{"formula": "orthorhombic YSc2RhGa3Ge2", "sg": "Amm2", "xc": "r²SCAN", "mean Bader atomic volume of yttrium [Å^3]": 15.2, "mean Bader atomic volume of scandium [Å^3]": 11.8, "mean Bader atomic volume of rhodium [Å^3]": 21.7, "mean Bader atomic volume of gallium [Å^3]": 17.0, "mean Bader atomic volume of germanium [Å^3]": 25.3}
{"formula": "monoclinic LiAg2Cl6", "sg": "P21/c", "xc": "r²SCAN+rVV10", "mean Bader atomic volume of lithium [Å^3]": 3.6, "mean Bader atomic volume of silver [Å^3]": 16.1, "mean Bader atomic volume of chlorine [Å^3]": 27.6}
{"formula": "tetragonal MgCuIn4", "sg": "I4/mcm", "xc": "r²SCAN", "mean Bader atomic volume of magnesium [Å^3]": 7.1, "mean Bader atomic volume of copper [Å^3]": 18.7, "mean Bader atomic volume of indium [Å^3]": 26.7}
{"formula": "Co2FeSe4", "sg": "Cm", "xc": "r²SCAN", "mean Bader atomic volume of cobalt [Å^3]": 10.8, "mean Bader atomic volume of iron [Å^3]": 10.5, "mean Bader atomic volume of selenium [Å^3]": 22.5}
{"formula": "rhombohedral EuMn(CO3)2", "sg": "R-3", "xc": "r²SCAN+U", "mean Bader atomic volume of europium [Å^3]": 18.7, "mean Bader atomic volume of manganese [Å^3]": 10.0, "mean Bader atomic volume of carbon [Å^3]": 3.3, "mean Bader atomic volume of oxygen [Å^3]": 14.3}
{"formula": "KSi2BO6", "sg": "P212121", "xc": "r²SCAN", "mean Bader atomic volume of potassium [Å^3]": 19.3, "mean Bader atomic volume of silicon [Å^3]": 2.7, "mean Bader atomic volume of boron [Å^3]": 1.1, "mean Bader atomic volume of oxygen [Å^3]": 16.0}
{"formula": "cubic U3Pd20Si6", "sg": "Fm-3m", "xc": "r²SCAN", "mean Bader atomic volume of uranium [Å^3]": 19.5, "mean Bader atomic volume of palladium [Å^3]": 17.2, "mean Bader atomic volume of silicon [Å^3]": 10.0}
{"formula": "orthorhombic ScFeRh2Sb2", "sg": "Pmn21", "xc": "r²SCAN", "mean Bader atomic volume of scandium [Å^3]": 11.1, "mean Bader atomic volume of iron [Å^3]": 13.3, "mean Bader atomic volume of rhodium [Å^3]": 21.2, "mean Bader atomic volume of antimony [Å^3]": 24.8}
{"formula": "tetragonal Sm5Ga3", "sg": "I4/mcm", "xc": "r²SCAN", "mean Bader atomic volume of samarium [Å^3]": 24.2, "mean Bader atomic volume of gallium [Å^3]": 32.1}
{"formula": "cubic Cs4TlPb3F12", "sg": "Im-3m", "xc": "r²SCAN", "mean Bader atomic volume of cesium [Å^3]": 37.5, "mean Bader atomic volume of thallium [Å^3]": 21.3, "mean Bader atomic volume of lead [Å^3]": 20.5, "mean Bader atomic volume of fluorine [Å^3]": 17.5}
{"formula": "tetragonal BaYS2F", "sg": "P4/mmm", "xc": "r²SCAN+rVV10", "mean Bader atomic volume of barium [Å^3]": 28.4, "mean Bader atomic volume of yttrium [Å^3]": 13.1, "mean Bader atomic volume of sulfur [Å^3]": 32.8, "mean Bader atomic volume of fluorine [Å^3]": 15.7}
{"formula": "tetragonal Ca4LaIn5", "sg": "P4/mmm", "xc": "r²SCAN", "mean Bader atomic volume of calcium [Å^3]": 15.6, "mean Bader atomic volume of lanthanum [Å^3]": 26.5, "mean Bader atomic volume of indium [Å^3]": 39.9}
{"formula": "hexagonal ScAuSi", "sg": "P63mc", "xc": "r²SCAN", "mean Bader atomic volume of scandium [Å^3]": 10.9, "mean Bader atomic volume of gold [Å^3]": 25.0, "mean Bader atomic volume of silicon [Å^3]": 17.5}
{"formula": "tetragonal SrCa14Mg", "sg": "P4/mmm", "xc": "r²SCAN", "mean Bader atomic volume of strontium [Å^3]": 34.4, "mean Bader atomic volume of calcium [Å^3]": 41.2, "mean Bader atomic volume of magnesium [Å^3]": 66.7}
{"formula": "orthorhombic RbAlH2", "sg": "Pnma", "xc": "r²SCAN", "mean Bader atomic volume of rubidium [Å^3]": 29.8, "mean Bader atomic volume of aluminum [Å^3]": 19.9, "mean Bader atomic volume of hydrogen [Å^3]": 17.1}
{"formula": "trigonal LaAl2C2", "sg": "P-3m1", "xc": "r²SCAN", "mean Bader atomic volume of lanthanum [Å^3]": 20.8, "mean Bader atomic volume of aluminum [Å^3]": 4.8, "mean Bader atomic volume of carbon [Å^3]": 19.9}